{"compound": "Cu₂CsCl₂I(100) slab", "space_group": "P2₁/m", "system": "14.1 Å film", "method": "GAM", "remark": "doubtful: it includes the strain energy of another functional's geometry", "surface energy [J/m2]": 0.13}
{"compound": "ZnCa₄Sr₃(110) slab", "space_group": "P4/mmm", "system": "13.7 Å film", "method": "DFT (r2SCAN)", "surface energy [J/m2]": 0.42}
{"compound": "Mn₄Cr₃(001) slab", "space_group": "I4/mmm", "system": "9.7 Å film", "method": "MEAM (force field)", "surface energy [J/m2]": 2.14}
{"compound": "Co₆TiSi₆(10-11) slab", "space_group": "P6/mmm", "system": "7.3 Å film", "method": "MACE-MPA-0 (machine-learned potential)", "surface energy [J/m2]": 2.05}
{"compound": "Co₂Y₃(10-11) slab", "space_group": "P-3m1", "system": "9.8 Å film", "method": "DFT-LDA", "remark": "doubtful: it includes the strain energy of another functional's geometry", "surface energy [J/m2]": 1.29}
{"compound": "Ni₃CoNb₂(10-10) slab", "space_group": "P6₃/mmc", "system": "8.2 Å film", "method": "DFT (PBEsol)", "surface energy [J/m2]": 2.66}
{"compound": "GaZr₂Y(001) slab", "space_group": "Cmcm", "system": "8.3 Å film", "method": "DFT-LDA", "remark": "doubtful: it includes the strain energy of another functional's geometry", "surface energy [J/m2]": 1.57}
{"compound": "CsGeTaS₅(100) slab", "space_group": "P-1", "system": "13.2 Å film", "method": "DFT (PBEsol)", "surface energy [J/m2]": 0.26}
{"compound": "Pd4Ag", "space_group": "R-3m", "system": "(10-11) surface, 4.8 Å film", "method": "r2SCAN+SOC", "remark": "doubtful: it includes the strain energy of another functional's geometry", "surface energy [J/m2]": 1.63}
{"compound": "VTe₄(100) slab", "space_group": "P4/mcc", "system": "6.4 Å film", "method": "DFT (PBEsol)", "surface energy [J/m2]": 0.16}
{"compound": "RuIr2Si2", "space_group": "P-3m1", "system": "(10-11) surface, 11.4 Å film", "method": "r2SCAN+SOC", "remark": "doubtful: it includes the strain energy of another functional's geometry", "surface energy [J/m2]": 2.14}
{"compound": "Al₂RhNb(110) slab", "space_group": "P4/mmm", "system": "4.1 Å film", "method": "PET-OMAD-S (machine-learned potential)", "surface energy [J/m2]": 1.82}